First-principles data

Calculations on Ga3PAs2 (P3m1) with r2SCAN+D3(BJ) yield a calculated electronic band gap of 1.03 eV. Calculations on Al6 Cu3 Pt1 (Pm) with LDA yield a calculated electronic band gap of 0.00 eV. With r2SCAN, we obtain for LiTaO3 (R-3c) a calculated electronic band gap of 3.78 eV. As measured, LiTaO3 (R3c) has a band gap of 4.7 eV. With GW (G0W0 from PBE), we obtain for CdI2-type NiO2 ((0001)-plane biaxial strain: +1.5%) a calculated electronic band gap of 1.40 eV. Calculations on Ba2 O6 Ru1 Sn1 (P4/mmm) with HSEsol yield a calculated electronic band gap of 0.00 eV. Calculations on O6 Sb1 Sn2 Ta1 (Pmm2) with HSE06 yield a calculated electronic band gap of 0.00 eV. With PBE, we obtain for O6 Sn1 Sr2 Zr1 (Pmm2) a calculated electronic band gap of 2.35 eV. Calculations on Mg1 O6 Sc2 Zr1 (P4/mmm) with r2SCAN+rVV10 yield a calculated electronic band gap of 0.00 eV. Calculations on Ge5 Si1 (P3m1) ((0001)-plane biaxial strain: +2%) with mBJ yield a calculated electronic band gap of 0.45 eV. With PBE0, we obtain for Mg1 O2 Sn1 (P4/nmm) a calculated electronic band gap of 3.49 eV. With LAK, we obtain for S4 Se4 Sn3 Zr1 (P3m1) ((0001)-plane biaxial strain: +1.2%) a calculated electronic band gap of 0.77 eV. With PBEsol, we obtain for Au1 Pt7 (Fm-3m) a calculated electronic band gap of 0.00 eV.